Computed values

## single yttrium adatom on suspended monolayer WS₂ (1H polytype) without defects, where it lands
r2SCAN+rVV10 results
net atomic charge of Y from Bader analysis: 1.11 e
site-projected moment of Y (Hirshfeld scheme): 1.43 μ_B
total magnetic moment: 3 μ_B
shortest Y-S distance: 2.66 Å
shortest Y-W distance: 3.48 Å

## free pair of neutral helium and calcium atoms, lowest electronic state found, relative to the separate atoms
scalar-relativistic CCSD(T) results
remark: not checked against measurements
energy relative to the separated atoms at R = 1.2 Å: 9.133 eV
energy relative to the separated atoms at R = 1.3 Å: 6.342 eV
energy relative to the separated atoms at R = 1.4 Å: 4.421 eV
energy relative to the separated atoms at R = 1.5 Å: 3.117 eV
energy relative to the separated atoms at R = 1.6 Å: 2.241 eV
energy relative to the separated atoms at R = 1.8 Å: 1.261 eV

## Ru [P63/mmc], Se on Ru's site at the top of the slip by 1/3[-12-10] on (10-10)
r2SCAN meta-GGA results
remark: not checked against measurements
ΔE_seg (site adjacent to the fault plane, nearest position, negative = segregation favored): -1.003 eV

## non-crystalline In-Zn oxide of metal composition In:Zn = 1:1, O atom (neighbours Zn at 2.00 Å (which has 4 O), Zn at 2.02 Å (4 O), Zn at 2.09 Å (4 O), In at 2.20 Å (6 O); 3.44 Å from the defect) at an O vacancy (charge 0; the missing O was bonded to 1 In and 3 Zn; nearest metals In at 1.7 Å, Zn at 1.7 Å, Zn at 1.7 Å, Zn at 2.6 Å and Zn at 3.3 Å), 1 eV broadening, energy scale calibrated to ZnO's measured peak
r2SCAN with a full core hole results
remark: such values missed their lab check; a learned potential made the glass
onset energy of the oxygen K-edge NEXAFS spectrum at the 0.25 Mb level: 531.60 eV
absorption-weighted mean photon energy ⟨E⟩ at the O K edge from 528 to 548 eV: 538.25 eV
oxygen K-edge absorption peak energy (1st of 3 peaks): 533.1 eV
O K-edge NEXAFS peak energy (2nd peak out of 3): 535.2 eV
energy of the 3rd of 3 peaks in the O K-edge XAS spectrum: 538.1 eV

## cubic Ta [Im3̄m, No. 229], free-standing (110) slab, 0.94 nm thick,, 4 atomic layers, 300 K, current along [001]
RPBE on rescaled r2SCAN geometries results
remark: not checked against measurements
width-normalised ballistic conductance for a chemical potential shift of -0.2 eV: 22.2 G₀/nm
width-normalised ballistic conductance for a chemical potential shift of -0.1 eV: 19.6 G₀/nm
width-normalised ballistic conductance for a chemical potential shift of +0.1 eV: 17.8 G₀/nm
width-normalised ballistic conductance for a chemical potential shift of +0.2 eV: 17.0 G₀/nm

## zinc-blende GaAs [F-43m], Cu on Ga's site, charge -2, no free-carrier scattering, 1e20 defects/cm³
r2SCAN + T-matrix and Boltzmann transport results
remark: this method missed its lab check on dopants that give free carriers; the defect's scattering is probably a little low; the change in the bonds probably reaches beyond the atoms calculated
average inverse relaxation time for phonon-defect scattering at 0.5 THz: 0.0090 ns⁻¹
average inverse relaxation time for phonon-defect scattering at 1 THz: 0.18 ns⁻¹
average inverse relaxation time for phonon-defect scattering at 1.5 THz: 1.6 ns⁻¹
average inverse relaxation time for phonon-defect scattering at 2 THz: 8.8 ns⁻¹
average inverse relaxation time for phonon-defect scattering at 3 THz: 25 ns⁻¹
average inverse relaxation time for phonon-defect scattering at 4 THz: 1.3 ns⁻¹

## bare non-crystalline InGaZnO₄, C atom (bonded to H, C and 2 Co) of intact adsorbed dicobalt hexacarbonyl tert-butylacetylene, coverage 0.86 per nm²
r2SCAN on r2SCAN+rVV10 geometries results
remark: one small patch, and a learned potential made the glass
Bader atomic charge q(C) in the electronic ground state: -0.34 e
final-state Bader charge of C, including the core-hole charge: -1.25 e
number of electrons gained by the adsorbate on core-hole formation from Bader analysis, which overestimates the charge transfer: 0.09

## Ti₃AlC(001)–amorphous HfO₂–Ti₃AlC(001) junction, C atom (bonded to 6 Ti at 2.07 to 2.12 Å; 2.0 Å into the electrode from the electrode's outer plane) in a stack
r2SCAN meta-GGA results
remark: one small model of the interface; the stack's own moments are left out
net atomic charge of C from Bader analysis of the ground state: -2.32 e